Calculated properties

## BaSI [Immm]
PBEsol results
remark: without LO-TO splitting
highest-frequency Γ mode without LO–TO splitting: 490 cm-1

## CdZn4S3Te2 [R3m], pressure: 4 GPa
PBEsol results
remark: without LO-TO splitting
highest-frequency Γ mode without LO–TO splitting: 355 cm-1